Calculated properties

We ran PET-OMat-S (machine-learned potential) on ZrVCN (space group P4mm, #99) (remark: without LO-TO splitting) and found that its highest-frequency Γ mode without LO–TO splitting is 708 1/cm. When ZnSnPb<sub>3</sub>Te<sub>5</sub> (space group R3m, #160) is calculated with MACE-MPA-0 (machine-learned potential) (remark: without LO-TO splitting), the highest-frequency Γ mode without LO–TO splitting is 138 1/cm. We ran DFT (PBEsol) on Ge<sub>3</sub>SeTe<sub>2</sub> (space group P3m1, #156) (remark: without LO-TO splitting) and found that its highest-frequency Γ mode without LO–TO splitting is 182 1/cm. We ran DFT (PBEsol) on BaAgPO4 (space group I-4) (remark: without LO-TO splitting) and found that its highest-frequency Γ mode without LO–TO splitting is 978 1/cm.